crystal  symmetry  method  remark  result
Pb2ZrSnO6  Pmm2, orthorhombic  SevenNet-l3i5 (machine-learned potential)  without LO-TO splitting  highest zone-center phonon 674 cm⁻¹
BaSrZr2O6  R3m, rhombohedral  rigid-ion Morse (force field)  doubtful  lowest optical phonon at the zone centre (negative if imaginary) -67.95 cm⁻¹
Lu12FeNi2Al2  I4/mmm  PBE  -  volume 24.0 Å³ per atom
Al3PAsSb  P3m1, trigonal  PET-OMat-S (machine-learned potential)  -  lowest optical phonon at the zone centre (negative if imaginary) 52.39 cm⁻¹